Computed values

cubic V₃W (Fm3̄m, no. 225), (110) face, film thickness 6.4 Å / LDA+SOC / electronic DOS in a window of about ±0.2 eV centered on the Fermi energy 1.327 states/eV per atom
Y6Rh5Pd (Cmmm), (010) surface, 14.4 Å film / HISS / electronic DOS in a window of about ±0.2 eV centered on the Fermi energy 0.456 states/eV per atom